Calculated properties

| Crystal | Space group | Case | Method | Median MFP of heat-carrying phonons [nm] | Median group velocity of heat-carrying phonons [km s⁻¹] | Median lifetime of heat-carrying phonons [ps] |
|---|---|---|---|---|---|---|
| Ba4NiO6 | R-3c | at 300 K | r2SCAN+U | 31 | 2.2 | 12 |
| trigonal sodium lithium lanthanum phosphide NaLi2LaP2 | P-3m1 | 300 K | r2SCAN | 30 | 2.9 | 9.4 |
| orthorhombic magnesium manganite | Imma | 600 K | r2SCAN+U | 27 | 3.8 | 6.3 |
| orthorhombic scandium gallium oxide Sc3GaO6 | Cmc21 | 300 K | r2SCAN | 21 | 3.9 | 4.2 |
| cubic Mg6GeO8 | Fm-3m | 300 K | r2SCAN | 54 | 5.2 | 9.4 |
| rhombohedral strontium nickel oxide Sr6Ni5O15 | R32 | 300 K | r2SCAN+U | 21 | 2.8 | 6.5 |
| tetragonal molybdenum monoboride | - | 600 K | r2SCAN | 39 | 3.8 | 11 |
| InNbO4 | C2/m | at 300 K | r2SCAN | 36 | 2.9 | 8.5 |
| rhombohedral strontium yttrium iridium oxide Sr3YIrO6 | R-3c | 300 K | r2SCAN | 25 | 2.9 | 7.4 |
| monoclinic Ca2TeO5 | C2/c | 300 K | r2SCAN | 25 | 3.5 | 6.0 |
| La2ScAlO6 | P21/c | at 300 K | r2SCAN | 36 | 3.2 | 11 |
| sodalite-type Ga3Li4Si3O12Cl | - | 600 K | r2SCAN | 36 | 2.9 | 12 |